Computed values

PBEsol on HSE06 geometries gives a pair made of an O-site vacancy and Zr substituting for Hf in monoclinic hafnium oxide (charge -1, spin 1/2, on the O site with 4 Hf at a mean 2.20 Å, about C1 symmetry, nucleus: Hf with 6 O at 2.08 to 2.21 Å, 3.27 Å from the atom with the most spin) a site spin magnetisation (Voronoi-cell integration) of 0.134 electrons.